Calculated properties

[DFT (PBEsol)] NaCa4Ta3O12 in Im-3m: shear modulus (VRH average) = 61.57 GPa, Young's modulus E in the Hill approximation = 162.1 GPa, C11 = 318.5 GPa, C12 = 60.98 GPa, C44 = 35.70 GPa
[DFT (PBEsol)] ZnTe in R3m: C13 = 27.62 GPa, C33 = 97.82 GPa, C44 = 19.98 GPa, Poisson's ratio (Hill) = 0.294, aggregate compressional wave velocity V_P = 3.778 km/s, transverse acoustic velocity v_T in polycrystalline form = 2.039 km/s; vs experiment: ZnTe (F-43m): Poisson's ratio 0.3, longitudinal speed of sound 3.8 km/s (298 K)
[PET-OMat-S (machine-learned potential)] CsKCdPb in Ama2: formation enthalpy = -0.2 eV/atom
[LAK] Pt5Ag4 in I4/mmm: N(E) within ~0.2 eV of E_F = 0.481 states/eV per atom
[GW (G0W0 from r2SCAN)] HfZrMo4O16 in C2, -1% biaxial strain in the (001) plane: computed band gap E_g = 4.6 eV
[HSE06 hybrid DFT] β-CuCNS in R3m, ε_biax = -3% in the (10-10) plane: computed band gap E_g = 3.3 eV; vs experiment: CuCNS (β, R3m): optical gap 3.6 eV (p-type, absorption edge at 345 nm, diffuse reflectance)
[r2SCAN meta-GGA] RuGaO4 in P21/c: volume per atom = 10 A^3/atom
[DFT (PBEsol)] Sr3Ga2O6 in R-3c: computed minimum direct band gap = 2.402 eV